Calculated properties

Compound & Space group & Case & Theory & Remark & Result \\
\hline
β-Si3N4 & P63/m & Al on Si's site next to Al on Si's site, charge -1, spin 1/2, about Cs symmetry, nucleus: Si with 4 N at 1.69 to 1.75 Å, 4.32 Å from the atom with the most spin, mean of 2 alike & DD-PBE0 on HSE06 geometries & the isotropic part lacks core polarization & A$_{iso}$(²⁹Si) 0.92 MHz; silicon-29 dipolar hyperfine coupling constant (A∥ − A$_{iso}$)/2 -0.16 MHz \\
amorphous InZnO_x (In/Zn = 1/2) & - & In atom (bonded to 6 O; 2.62 Å from the defect) at an O vacancy holding two H (charge +2; as one H on metal and a hydroxyl; the missing O was bonded to 1 In and 3 Zn; nearest metals Zn at 1.7 Å, In at 1.9 Å, Zn at 2.2 Å, Zn at 2.7 Å and In at 3.3 Å) & LAK on r2SCAN geometries & such values missed their lab check, which had only other elements; a learned potential made the glass & C_Q(¹¹⁵In) -114 MHz \\
HfO$_{2}$/Si(001) interface & - & Hf atom (bonded to 5 O at 2.02 to 2.18 Å; 2.1 Å from the defect's centre; 2.5 Å into the amorphous HfO2 from the interface) at an O vacancy (charge 0; 2.7 Å into the amorphous HfO2 from the interface) in a stack & r2SCAN ΔSCF on HSE06 geometries & atoms' shifts narrowly missed their lab check; one small model of the interface; the frozen core made Hf's shifts 21% too large in test molecules & defect-induced shift in the Hf 4f binding energy of the same atom -0.47 eV \\
the reaction Mo(PhEt)2* → Mo(PhEt)* + PhEt* on Mo(321) precovered with 9.0 NH per nm² & - & 1.67 nm² cell, PhEt: ethylbenzene & optB88-vdW//rev-vdW-DF2 & the same calculation in rev-vdW-DF2 missed its lab check on clean surfaces' barriers; the saddle has no imaginary mode on a rigid slab; the layer rearranges into a higher form than its reference, and a lower one may exist; the search may have missed a lower arrangement of the layer; getting through the layer probably has a higher barrier & forward barrier E$_{a}$,fwd, referenced to the adsorbed reactant 0.35 eV; transition-state level on the energy profile, with the gas-phase reactant as zero -0.55 eV \\
scission of the Si-O bond of Si(OH)$_{3}$-OSi(CH$_{3}$)$_{3}$ by acid hydrolysis with H$_{3}$O⁺ in aqueous medium, with Si(OH)$_{3}$-OSi(CH$_{3}$)$_{3}$ a cluster model of a silylated oxide or low-k film & - & 3 extra explicit H2O, [etchant] = 1 M, associative pathway & ωB97M-V/SMD//B3LYP-D4 & this method missed its lab check; the change with temperature is unreliable; probably too high, as the hydronium must stay beside the bond & maximum Gibbs energy rise from the reactants or any minimum to a later transition state at 80 °C 101.3 kJ mol⁻¹; log10 of the pseudo-first-order Eyring rate constant per bond in s⁻¹ at 80 °C and 1 mol/L etchant -2.1; maximum Gibbs energy rise from the reactants or any minimum to a later transition state at 160 °C 118.7 kJ mol⁻¹; log10 of the pseudo-first-order Eyring rate constant per bond in s⁻¹ at 160 °C and 1 mol/L etchant -1.4 \\
diffusion of the interstitial Al along the Σ5 (310)[001] symmetric tilt grain boundary in rock-salt TiN & - & - & DFT-PBEsol & not checked against measurements & migration activation energy E$_{a}$,m parallel to [001] 3.53 eV; migration activation energy E$_{a}$,m parallel to [1$\bar{3}$0] 3.68 eV; lowest activation energy for migration along the boundary minus that in the bulk 1.64 eV; migration barrier in the easiest direction minus the bulk's, plus the segregation energy -5.06 eV \\
GaSb (space group F-43m) doped with 2.7×10²⁰ cm⁻³ Te occupying 1.56% of the Sb sublattice & - & ordered doping with neutral centers, lattice parameters constrained to undoped r2SCAN+rVV10 values, excluding spin-orbit coupling & LAK on r2SCAN geometries & the same calculation in HSE06 missed its lab check; the sampled k-points may miss some valleys & Fermi energy referenced to the VBM 1.099 eV; absorption-edge blueshift 0.377 eV; electron conductivity effective mass 0.167 m_e; unscreened plasma frequency 1.51 eV \\
bare Ge(100), with buckled dimers (p(2×2)) & - & band of the Mo-Cl stretch of Cl bonded to Mo (one mode per cell) at the reacting site after the step MoO2Cl2 → MoO2Cl* + Cl*, 1.3 nm² cell & rev-vdW-DF2 & not checked against measurements; the product may have lower forms & IR band intensity per simulation cell (electric field along the surface normal) 39 km/mol \\
amorphous phase of GeS$_{2}$ & - & reaction Ge-S + H2S → Ge-SH + H-S of one molecule with one Ge-S bond, for one 2.42 Å Ge–S bond selected for low product energy, attacked Ge coordinated by 2 S, leaving S by 2 Ge, Ge–S–Ge angle 89° & PBE0-D3(BJ) on r2SCAN+rVV10 geometries & a learned potential made the glass; the search may have missed a lower form & computed HOMO–LUMO gap of the product cell at Γ 2.70 eV \\
GaInO$_{4}$Zn & P2/m & complex of a Ga vacancy and Hf on the In site, ordered cations, on the In site with 6 O neighbours (mean 2.19 Å), spin 0 μB at q = +2 and 1 μB at q = +1, metastable configuration at q = +2 and +1 & HISS + one-dimensional multiphonon theory with HSE06 coupling & the same atoms are lower as another defect; the spin is unsure; may be a broken-symmetry spin state; an unsure charge correction; from an extrapolated curve; other routes probably dominate; depends on where the coupling is taken; such values missed their lab check badly, and real capture can be far faster & direct NMP electron capture cross section, 300 K, charge state +2 2e-19 cm² \\
Y atom occupying an Ru site in amorphous Ru$_{37}$Ta$_{37}$N$_{26}$ & - & average over sites & PBEsol on r2SCAN geometries & not checked against measurements; a learned potential made the glass; some hops differ from the host atom's; only 1 site gave a value; sites were chosen for an easy hop of the host's atom & binding energy to a neighboring Ru vacancy (positive = attractive) 0.22 eV \\
monoclinic O$_{2}$Zr & P2$_{1}$/c & Co on the Zr site, charge 0, spin 5/2, about C1 symmetry, nucleus: O with 2 Zr at 2.02 to 2.03 Å and 1 Co at 2.06 Å, 2.06 Å from the atom with the most spin & DFT-HSE06 & - & local p-channel spin population (PAW-sphere projection) 0.107 electrons \\
amorphous InZnO_x (In/Zn = 2/1) & - & In atom (neighbours O at 2.12, 2.13, 2.20, 2.22, 2.25 and 2.42 Å; nearest metal In at 3.25 Å), quenched structure 8, no defects & HSE06 ΔSCF on r2SCAN geometries & not checked against measurements; a learned potential made the glass & In 3d core-level shift (CLS) from the mean In binding energy in the pristine film 0.07 eV \\
N3≡Ga• dangling bond near the SiO$_{2}$/Al$_{0.25}$Ga$_{0.75}$N polar-face interfaces & - & 0.6 Å into the Al0.25Ga0.75N from interface 1, the metal face, (0001), of Al0.25Ga0.75N against SiO2, total charge 0, reaction: among the atoms of Ga-H + HCl, a step that breaks Ga-O, Ga-H and Cl-H and forms Al-Cl and H-H & HISS & one path at one site in one model; an end point may not be fully relaxed; may include a change elsewhere in the stack; the path dips below its end; not checked against measurements & FS energy vs. lone neutral passivated center and HCl(g) -0.54 eV \\
bare zinc-blende ZnS(110) & - & surface Zn atom (bonded to 3 S, and to Cl of the adsorbate; 0.3 Å below the adsorbate-free surface's top heavy atom) beside intact adsorbed HfCl4, coverage 0.82 per nm² & PBEsol ΔSCF on r2SCAN+rVV10 geometries & its lab check passed, but had no case like this; its calibration, in a metal, may not carry over & Zn 2p3/2 BE (vs. E$_{vac}$ of the adsorbate-free surface, one-point calibration to experiment) 1027.11 eV \\
S_N substitutional at a three-Ga-backed N dangling-bond site near a Si$_{3}$N$_{4}$/polar-face GaN interface & - & 1.1 Å from the Si$_{3}$N$_{4}$/N-face GaN(000$\bar{1}$) interface (interface 2), on the GaN side & DFT-r2SCAN & one site in one model; not checked against measurements & passivation reaction energy (negative if exothermic) exchanging atoms with orthorhombic S8 and N2 molecules (Fermi level at mid-gap of GaN) -1.62 eV \\